Computed values

crystal & symmetry & theory & overall uniaxial spin fraction at the conduction band minimum in r²SCAN [%] & valley splitting at the valence band maximum (r2SCAN) [meV] \\
\hline
strontium gallium hafnium nitride Sr$_{2}$GaHf$_{2}$N$_{5}$ & P3m1 & r2SCAN with spin-orbit coupling & 37 & 0.000 \\